Calculated properties

Within r2SCAN, Ti$_{6}$RuSi$_{2}$ (P$\bar{6}$2m) is found to have a formation energy of -0.56 eV per atom. Ca2CoIr3Ga4 (P-4m2) was studied in r2SCAN, where its formation energy equals -0.54 eV per atom. Within r2SCAN, MgAg$_{4}$ (C2/m) is found to have a formation energy of -0.08 eV per atom. Hg2TcF6 (P-1) was studied in r2SCAN, where its formation energy equals -1.99 eV per atom. Within r2SCAN, Sr$_{2}$Ru$_{2}$Ga$_{2}$C (C2/m) is found to have a formation energy of -0.37 eV per atom. Within r²SCAN+rVV10, MnSeS (C2/m) is found to have a formation energy of -0.73 eV per atom. Within r2SCAN, Pd$_{5}$AgZn$_{6}$ (Cmmm) is found to have a formation energy of -0.49 eV per atom. Heusler Ru$_{2}$TiGa was studied in r2SCAN, where its formation energy equals -0.68 eV per atom. BaAuIn$_{2}$Si (I4mm) was studied in r2SCAN, where its formation energy equals -0.54 eV per atom. Within r2SCAN, CoIrCuGe (F$\bar{4}$3m) is found to have a formation energy of -0.05 eV per atom. CoRh5Ir2 (I4/mmm) was studied in r2SCAN, where its formation energy equals 0.01 eV per atom. Within r²SCAN+rVV10, K$_{4}$BiH (Cmcm) is found to have a formation energy of -0.42 eV per atom. Ti$_{2}$RuB$_{2}$ (P4/mbm) was studied in r2SCAN, where its formation energy equals -0.96 eV per atom. Within r2SCAN, Ca2MgZn2 (Immm) is found to have a formation energy of -0.22 eV per atom. Li2ZrGeSe4 (P2/m) was studied in r2SCAN, where its formation energy equals -1.18 eV per atom. RbPdF$_{5}$ (Imma) was studied in r2SCAN, where its formation energy equals -1.96 eV per atom. Within r2SCAN, Ir2AuIn4 (R-3m) is found to have a formation energy of -0.21 eV per atom. Y3ZrSb4 (P2/c) was studied in r²SCAN+rVV10, where its formation energy equals -1.23 eV per atom. Li5Pd6Sn (Cmmm) was studied in r2SCAN, where its formation energy equals -0.50 eV per atom. Rb$_{2}$CoPdO$_{4}$ (Amm2) was studied in r²SCAN+U, where its formation energy equals -1.17 eV per atom. ScAm3O6 (R-3) was studied in r2SCAN, where its formation energy equals -3.34 eV per atom. Within r2SCAN, Y$_{5}$Si$_{4}$ (P2$_{1}$/c) is found to have a formation energy of -0.84 eV per atom. Rb$_{3}$PaS$_{4}$ (Cmmm) was studied in r²SCAN+rVV10, where its formation energy equals -1.68 eV per atom. C$_{26}$H$_{32}$N$_{2}$ (P$\bar{1}$) was studied in r²SCAN+rVV10, where its formation energy equals -0.06 eV per atom.